MoWV2 (No. 225)
functional: DFT-r2SCAN
degree of current spin polarization (negative when minority-spin dominated): 0.00 %
ωp,min over all directions: 7.74 eV
highest Drude plasma frequency along any direction: 7.74 eV
resistivity–MFP product: 6.2 10⁻¹⁶ Ω m²
product of bulk resistivity and mean free path along the most favourable axis: 6.2 10⁻¹⁶ Ω m²
resistivity × electron MFP, worst axis: 6.2 10⁻¹⁶ Ω m²

Au2Sr3 (No. 148)
functional: DFT-r2SCAN
degree of current spin polarization (negative when minority-spin dominated): 0.00 %
ωp,min over all directions: 2.03 eV
highest Drude plasma frequency along any direction: 2.71 eV
resistivity–MFP product: 35.4 10⁻¹⁶ Ω m²
product of bulk resistivity and mean free path along the most favourable axis: 26.8 10⁻¹⁶ Ω m²
resistivity × electron MFP, worst axis: 42.2 10⁻¹⁶ Ω m²

AgTe3 (No. 229)
functional: r²SCAN+rVV10
degree of current spin polarization (negative when minority-spin dominated): 0.00 %
rms Fermi velocity: 9.26 10⁵ m/s
ωp,min over all directions: 6.74 eV
resistivity–MFP product: 11.8 10⁻¹⁶ Ω m²
product of bulk resistivity and mean free path along the most favourable axis: 11.8 10⁻¹⁶ Ω m²
resistivity × electron MFP, worst axis: 11.8 10⁻¹⁶ Ω m²

MgNiAl3 (P21/m)
functional: DFT-r2SCAN
degree of current spin polarization (negative when minority-spin dominated): 0.00 %
ωp,min over all directions: 4.76 eV
highest Drude plasma frequency along any direction: 6.62 eV
resistivity–MFP product: 12.2 10⁻¹⁶ Ω m²
product of bulk resistivity and mean free path along the most favourable axis: 9.4 10⁻¹⁶ Ω m²
resistivity × electron MFP, worst axis: 16.4 10⁻¹⁶ Ω m²

Zr5Ge4 (P41212)
functional: DFT-r2SCAN
degree of current spin polarization (negative when minority-spin dominated): 0.00 %
ωp,min over all directions: 1.51 eV
highest Drude plasma frequency along any direction: 2.21 eV
resistivity–MFP product: 30.1 10⁻¹⁶ Ω m²
product of bulk resistivity and mean free path along the most favourable axis: 25.5 10⁻¹⁶ Ω m²
resistivity × electron MFP, worst axis: 47.1 10⁻¹⁶ Ω m²

BeTa2 (No. 140)
functional: DFT-r2SCAN
degree of current spin polarization (negative when minority-spin dominated): 0.00 %
ωp,min over all directions: 3.83 eV
highest Drude plasma frequency along any direction: 4.82 eV
resistivity–MFP product: 12.3 10⁻¹⁶ Ω m²
product of bulk resistivity and mean free path along the most favourable axis: 9.3 10⁻¹⁶ Ω m²
resistivity × electron MFP, worst axis: 14.6 10⁻¹⁶ Ω m²

MgPdAl (Imma)
functional: r²SCAN+rVV10
degree of current spin polarization (negative when minority-spin dominated): 0.00 %
rms Fermi velocity: 8.13 10⁵ m/s
ωp,min over all directions: 4.31 eV
resistivity–MFP product: 15.1 10⁻¹⁶ Ω m²
product of bulk resistivity and mean free path along the most favourable axis: 10.9 10⁻¹⁶ Ω m²
resistivity × electron MFP, worst axis: 22.1 10⁻¹⁶ Ω m²

KBaTa2O6 (P4/mmm)
functional: DFT-r2SCAN
degree of current spin polarization (negative when minority-spin dominated): 0.00 %
ωp,min over all directions: 3.70 eV
highest Drude plasma frequency along any direction: 3.85 eV
resistivity–MFP product: 21.5 10⁻¹⁶ Ω m²
product of bulk resistivity and mean free path along the most favourable axis: 21.2 10⁻¹⁶ Ω m²
resistivity × electron MFP, worst axis: 22.1 10⁻¹⁶ Ω m²

AlNi4Si3 (No. 146)
functional: DFT-r2SCAN
degree of current spin polarization (negative when minority-spin dominated): 0.00 %
ωp,min over all directions: 3.05 eV
highest Drude plasma frequency along any direction: 3.13 eV
resistivity–MFP product: 23.4 10⁻¹⁶ Ω m²
product of bulk resistivity and mean free path along the most favourable axis: 23.3 10⁻¹⁶ Ω m²
resistivity × electron MFP, worst axis: 23.4 10⁻¹⁶ Ω m²

K2SnSb (Pbcm)
functional: DFT-r2SCAN
degree of current spin polarization (negative when minority-spin dominated): 0.00 %
ωp,min over all directions: 0.51 eV
highest Drude plasma frequency along any direction: 3.68 eV
resistivity–MFP product: 89.2 10⁻¹⁶ Ω m²
product of bulk resistivity and mean free path along the most favourable axis: 34.5 10⁻¹⁶ Ω m²
resistivity × electron MFP, worst axis: 485.9 10⁻¹⁶ Ω m²

GaRh4Ge3 (No. 146)
functional: r²SCAN+rVV10
degree of current spin polarization (negative when minority-spin dominated): 0.00 %
rms Fermi velocity: 2.79 10⁵ m/s
ωp,min over all directions: 2.98 eV
resistivity–MFP product: 16.1 10⁻¹⁶ Ω m²
product of bulk resistivity and mean free path along the most favourable axis: 15.7 10⁻¹⁶ Ω m²
resistivity × electron MFP, worst axis: 16.4 10⁻¹⁶ Ω m²

AlSc2Si (No. 38)
functional: DFT-r2SCAN
degree of current spin polarization (negative when minority-spin dominated): 0.00 %
ωp,min over all directions: 1.83 eV
highest Drude plasma frequency along any direction: 4.62 eV
resistivity–MFP product: 17.3 10⁻¹⁶ Ω m²
product of bulk resistivity and mean free path along the most favourable axis: 9.1 10⁻¹⁶ Ω m²
resistivity × electron MFP, worst axis: 49.5 10⁻¹⁶ Ω m²

CdBi2 (Pnnm)
functional: r²SCAN+rVV10
degree of current spin polarization (negative when minority-spin dominated): 0.00 %
rms Fermi velocity: 9.30 10⁵ m/s
ωp,min over all directions: 4.60 eV
resistivity–MFP product: 14.6 10⁻¹⁶ Ω m²
product of bulk resistivity and mean free path along the most favourable axis: 9.4 10⁻¹⁶ Ω m²
resistivity × electron MFP, worst axis: 22.2 10⁻¹⁶ Ω m²

CoNaAs (No. 129)
functional: r²SCAN+rVV10
degree of current spin polarization (negative when minority-spin dominated): 0.00 %
rms Fermi velocity: 2.78 10⁵ m/s
ωp,min over all directions: 1.64 eV
resistivity–MFP product: 19.3 10⁻¹⁶ Ω m²
product of bulk resistivity and mean free path along the most favourable axis: 14.7 10⁻¹⁶ Ω m²
resistivity × electron MFP, worst axis: 52.6 10⁻¹⁶ Ω m²

Hf3N (No. 182)
functional: r²SCAN+rVV10
degree of current spin polarization (negative when minority-spin dominated): 0.00 %
rms Fermi velocity: 3.53 10⁵ m/s
ωp,min over all directions: 1.46 eV
resistivity–MFP product: 42.9 10⁻¹⁶ Ω m²
product of bulk resistivity and mean free path along the most favourable axis: 22.1 10⁻¹⁶ Ω m²
resistivity × electron MFP, worst axis: 80.7 10⁻¹⁶ Ω m²

NbTiC2 (No. 166)
functional: DFT-r2SCAN
degree of current spin polarization (negative when minority-spin dominated): 0.00 %
ωp,min over all directions: 5.80 eV
highest Drude plasma frequency along any direction: 6.03 eV
resistivity–MFP product: 10.1 10⁻¹⁶ Ω m²
product of bulk resistivity and mean free path along the most favourable axis: 9.5 10⁻¹⁶ Ω m²
resistivity × electron MFP, worst axis: 10.3 10⁻¹⁶ Ω m²